vdW-DF3-opt2 run on PtSi2 [Pnnm, orthorhombic] finished: formation energy = -0.43 eV atom⁻¹
PBEsol run on Rb2ScGaBr6 [R-3, rhombohedral] finished: formation energy = -1.65 eV atom⁻¹
HSE06 run on Ni2PdSi2 [P4/mbm] finished: formation energy = -0.63 eV atom⁻¹
vdW-DF-C09 run on NaCuMgSnSe4 [I-4, tetragonal] finished: formation energy = -0.64 eV atom⁻¹
RPA@r2SCAN run on Ca2O5I [C2, monoclinic] finished: formation energy = -1.81 eV atom⁻¹
HSE06 run on potassium calcium bromide [Cmcm, orthorhombic] finished: formation energy = -2.16 eV atom⁻¹
r2SCAN run on ordered Hg0.5Cd0.5S [Cm, monoclinic] finished: formation energy = -0.52 eV atom⁻¹
PBEsol run on Mg2Ga2O5 [R3m, rhombohedral] finished: formation energy = -2.22 eV atom⁻¹
mBEEF run on Hf3Co6Al2In [Immm, orthorhombic] (remark: doubtful: it includes the strain energy of another functional's geometry) finished: formation energy = -0.58 eV atom⁻¹
HSE06 run on V5Fe [Cmmm, orthorhombic] finished: formation energy = 0.05 eV atom⁻¹
LDA run on TiTe2Se [P2_1/m, monoclinic] finished: formation energy = -0.67 eV atom⁻¹
LAK run on ordered Ga0.4Al0.6N [R3m, rhombohedral] (remark: doubtful: it includes the strain energy of another functional's geometry) finished: formation energy = -1.22 eV atom⁻¹
SCAN run on ordered AgIn0.5Ga0.5S2 [I-4, tetragonal] (remark: doubtful: it includes the strain energy of another functional's geometry) finished: formation energy = -0.60 eV atom⁻¹
PET-OMAD-S (machine-learned potential) run on ordered Cd0.25Hg0.25Zn0.5Se [P-42m, tetragonal] finished: formation energy = -0.51 eV atom⁻¹
MACE-MPA-0 (machine-learned potential) run on LuTiGa [P4/nmm, tetragonal] (remark: doubtful: it relaxed to a cell whose proportions differ from the given one's by over 8%) finished: formation energy = -0.43 eV atom⁻¹
PBEsol run on RuCu7 [Fm-3m, cubic] finished: formation energy = 0.15 eV atom⁻¹
mBEEF run on TiTa2Mo5 [I4/mmm, tetragonal] finished: formation energy = -0.15 eV atom⁻¹
LDA run on Nb4AlSiN2 [P-6m2] (remark: doubtful: it includes the strain energy of another functional's geometry) finished: formation energy = -1.03 eV atom⁻¹
r2SCAN run on Sr4SnP [P4/mmm, tetragonal] finished: formation energy = -0.85 eV atom⁻¹
LDA run on Hf2Pd2LiAg [Amm2, orthorhombic] finished: formation energy = -0.46 eV atom⁻¹
PET-OMat-S+D3(BJ) (machine-learned potential) run on Sn3Si2Ge [Imm2, orthorhombic] finished: formation energy = 0.09 eV atom⁻¹
r2SCAN+D3(BJ)-ATM run on AgCd2GaSe2S2 [Fmm2] (remark: doubtful: it includes the strain energy of another functional's geometry) finished: formation energy = -0.69 eV atom⁻¹
PET-OMat-S (machine-learned potential) run on Mg2C3 [Pnnm] finished: formation energy = 0.10 eV atom⁻¹ [experiment: formation enthalpy = 79.5 kJ/mol, or 0.165 eV/atom (298 K)]
PBEsol run on GaAlSSe2 [Cc] finished: formation energy = -0.74 eV atom⁻¹
r2SCAN+SOC run on ordered In2Sb0.5As2.5 [Imm2, orthorhombic] (remark: doubtful: it includes the strain energy of another functional's geometry) finished: formation energy = -0.19 eV atom⁻¹
LDA run on rock-salt strontium telluride (remark: doubtful: it includes the strain energy of another functional's geometry) finished: formation energy = -1.76 eV atom⁻¹
mBEEF run on CuIn3As2Se2 [P-4m2, tetragonal] (remark: doubtful: it includes the strain energy of another functional's geometry) finished: formation energy = -0.39 eV atom⁻¹
MS0 run on SrPt2SiAl [I-4m2] finished: formation energy = -0.91 eV atom⁻¹
PET-OMat-S (machine-learned potential) run on TaGeSi [C2/c, monoclinic] finished: formation energy = -0.32 eV atom⁻¹
MACE-MPA-0+D3(BJ) (machine-learned potential) run on H2InIBr4 [P1, triclinic] finished: formation energy = -0.74 eV atom⁻¹
PBEsol run on BiCuHfS4 [Imma] finished: formation energy = -0.86 eV atom⁻¹
LDA run on Al2Te5 [Cmc2_1, orthorhombic] (remark: doubtful: it includes the strain energy of another functional's geometry) finished: formation energy = -0.27 eV atom⁻¹